crystal & symmetry & functional & result & measured \\
\hline
tetragonal perovskite SnTiO3 & - & DFT (PBEsol) & mass per unit volume 5.512 g/cm^3; average nearest-neighbor distance ⟨dNN⟩ 1.953 Å; length of lattice vector a 3.795 Å; cell length c 4.489 Å; ⟨d⟩ from the Sn site to its 8 NNs 2.581 Å & - \\
cubic LiIn & Pm-3m & r2SCAN meta-GGA & mass per unit volume 5.307 g/cm^3; average nearest-neighbor distance ⟨dNN⟩ 2.914 Å; length of lattice vector a 3.365 Å; minimum distance from In to any other atom 2.914 Å & LiIn (Fd-3m): density = 5.158 g/cm³ (single crystal, 293 K) \\
tetragonal Mn2Fe3CoNi4 & P4mm & DFT (PBE) & mass per unit volume 8.539 g/cm^3; average nearest-neighbor distance ⟨dNN⟩ 2.477 Å; length of lattice vector a 2.494 Å; cell length c 17.85 Å; ⟨d⟩ from the Co site to its 12 NNs 2.472 Å & - \\
cubic NaBaSnBiO6 & F-43m & r2SCAN meta-GGA & mass per unit volume 6.891 g/cm^3; average nearest-neighbor distance ⟨dNN⟩ 2.225 Å; length of lattice vector a 8.257 Å; ⟨d⟩ from the Sn site to its 6 NNs 2.047 Å & - \\